gaseous PbI4⁻, doublet, anion of: lead tetraiodide / ωB97X-D3(BJ) / Pb-I distance (center to ligand) 2.843 Å / smallest I-Pb-I angle 109 degrees / largest I-Pb-I angle 110 degrees